Simulation summary

Within GGA-PBEsol, Mn substituting for Ta (next to 8 Nb) in Ta4Nb5 (P-3m1) (1 in 16) is found to have a density of states within about 0.4 eV of the Fermi level of 1.288 states/eV per atom.
Within HSE06, CaMo2Ge2C (P4/mmm) is found to have a density of states within about 0.4 eV of the Fermi level of 0.293 states/eV per atom.
Within GGA-PBEsol, an As<sub>V</sub> center in trirutile WV<sub>2</sub>O<sub>6</sub> (1 out of 8) (remark: doubtful: the cell isn't fully relaxed) is found to have a density of states within about 0.4 eV of the Fermi level of 0.483 states/eV per atom, a spin polarisation near the Fermi level of 56.72 %, a net spin moment of the cell of 13.62 μB and a largest spin moment on one atom of 1.446 μB.
Within r²SCAN, TlCuBiCl6 (C2) is found to have a hole mass (harmonic mean over directions) of 1.213 m_e and a largest spin moment on one atom of 0.576 μB.